DFT results

crystal, case, method, remark, result
"Sb-substituted C54-TiSi2(131) (one Ti site, 4.6 Å below the Si/Ti-terminated surface)", axes chosen so that a < b < c, RPBE on rescaled rev-vdW-DF2 geometries, the same calculation in rev-vdW-DF2 missed its lab check on pure metals, "ΔE_sub (Sb from SbH3(g) − 3/2 H2(g), Ti to Ti(s)) 3.47 eV"
single I-for-Si substitution 3.4 Å under the mixed Si–Ti termination of TiSi(210), axes b < c < a, r2SCAN+rVV10 on rescaled rev-vdW-DF2 geometries, the same calculation in rev-vdW-DF2 missed its lab check on pure metals, "I-for-Si substitutional energy with μ(I) = E(HI, gas) − ½E(H2, gas) and μ(Si) = E(solid Si) per atom 4.12 eV; segregation energy relative to the equivalent site 5.0 Å below the surface (negative if this site is favored) 0.04 eV"
Ir_Mo defect 1.7 Å beneath the Si-terminated hexagonal MoSi2(10-11) surface, -, r2SCAN+rVV10 on rescaled rev-vdW-DF2 geometries, the same calculation in rev-vdW-DF2 missed its lab check on pure metals, formation energy of substitutional Ir on the Mo site (referenced to the elemental solids) 0.03 eV; segregation energy relative to the equivalent site 4.6 Å below the surface (negative if this site is favored) -0.57 eV
Rh(100) slab with a single Zr-for-Rh substitution at 1.8 Å depth, -, rev-vdW-DF2, this method missed its lab check on pure metals, formation energy of substitutional Zr on the Rh site (referenced to the elemental solids) -2.45 eV; segregation energy relative to the equivalent site 3.7 Å below the surface (negative if this site is favored) -0.45 eV
Co/Si-terminated CoSi2(110) slab with As substituted for one of its top-layer Si atoms, -, RPBE on rescaled rev-vdW-DF2 geometries, the same calculation in rev-vdW-DF2 missed its lab check on pure metals, "ΔE_sub (As from AsH3(g) − 3/2 H2(g), Si to Si(s)) -0.69 eV; segregation energy relative to the equivalent site 3.8 Å below the surface (negative if this site is favored) -1.16 eV"
"Sc_Ir in IrAl(110) (Al/Ir-terminated, site depth 2.3 Å)", -, rev-vdW-DF2, this method missed its lab check on pure metals, formation energy of substitutional Sc on the Ir site (referenced to the elemental solids) 0.21 eV; segregation energy relative to the equivalent site 4.4 Å below the surface (negative if this site is favored) -1.05 eV